1. amorphous As2Se3, reaction As-As + H2 → As-H + H-As of one molecule with one As-As bond, at one 2.51 Å bond picked for a low transition state and as typical, with the attacked As bonded to 1 Se and 2 As, and the leaving As to 2 Se and 1 As at angles of 89° and 107° to the bond: transition-state theory on r2SCAN+rVV10 (remark: not checked against measurements; a learned potential made the glass; other bonds change too; no tunnelling or back reaction) log10 of the prefactor in s⁻¹ (including the zero-point term, 900 °C) 11.7
2. amorphous GeS2, reaction Ge-S + HCl → Ge-Cl + H-S of one molecule with one Ge-S bond, at one 2.22 Å bond picked as typical, with the attacked Ge bonded to 4 S, and the leaving S to 2 Ge at an angle of 106° to the bond: transition-state theory on r2SCAN+rVV10 (remark: not checked against measurements; a learned potential made the glass; no tunnelling or back reaction) log10 of the prefactor in s⁻¹ (including the zero-point term, 25 °C) 13.3, log10 of the rate constant in s⁻¹ (once the molecule is beside the bond, 400 °C) 3.9, log10 of the rate per bond in s⁻¹ (in equilibrium with the gas at 1 bar, 400 °C) -0.6, log10 of the prefactor in s⁻¹ (including the zero-point term, 400 °C) 13.0, log10 of the rate constant in s⁻¹ (once the molecule is beside the bond, 900 °C) 7.7, log10 of the rate per bond in s⁻¹ (in equilibrium with the gas at 1 bar, 900 °C) 2.3